Formula, Case, Method, Remark, Rh 3d5/2 core-level binding energy relative to EF (calibrated against one experimental peak) [eV], Rh 3d5/2 BE shift from the substrate signal [eV], Initial-state component of the Rh 3d5/2 binding energy shift with respect to the substrate line [eV], Final-state component of the Rh 3d5/2 CLS (referenced to the substrate line) [eV]
bare Rh(111), "surface Rh atom (bonded to 9 Rh, and to O of the adsorbate; 0.1 Å above the adsorbate-free surface's top heavy atom; one of 2 alike) beside intact adsorbed acetylacetone (enol), coverage 1.01 per nm²", r2SCAN ΔSCF on r2SCAN+rVV10 geometries, "its lab check passed, but had no case like this", 306.87, -0.35, -0.39, 0.04